Calculated properties

formula  space group  method  bulk modulus divided by modulus of rigidity  longitudinal sound velocity vL [km/s]  transverse elastic wave velocity vt [km/s]  mean sound velocity vm [km/s]  θD [K]  κL,min [W/(m K)]
CuTiF₆  P1̄, triclinic  DFT (r2SCAN)  0.95  3.91  2.59  2.84  362  0.93